Simulation summary

r²SCAN predicts that the helium interstitial in Cu (Fm-3m) (competing low-energy geometry, He–Cu coordination number 6, d(He–nearest ideal Cu site) = 1.79 Å) has a vibrational energy ħω of He in the fixed host (lowest of three modes) of 48 meV, a vibrational energy ħω of He in the fixed host (middle of three modes) of 48 meV and a vibrational energy ħω of He in the fixed host (highest of three modes) of 48 meV.